According to r²SCAN+rVV10, a Sb atom (in C6H18ClInSbSi2; bonded to 2 Si and In) of the adsorbed product of the step O-InCl2* + Sb(SiMe3)3 → O-InCl(Sb(SiMe3)2)* + SiMe3Cl (earlier: InCl3 monomer binds at O-H and loses Cl as HCl) on α-cristobalite SiO₂(101) slab with single (Q3) silanols at a coverage of 4.9 nm⁻² (coverage 0.61 × 10¹⁴ cm⁻²) (remark: the product may have lower forms) has a shortest Sb–Si bond of 2.59 Å, a maximum Sb–Si bond length of 2.62 Å, a d_Sb-In of 2.72 Å and a perpendicular height above the outermost heavy atom of the adsorbate-free substrate of 2.4 Å.